Q: What does DFT (r2SCAN) give for Ti6Zr3CN2 (space group C2/m)?
A: The mean nearest-neighbour (NN) distance of zirconium for a coordination number of 2 is 2.341 Å.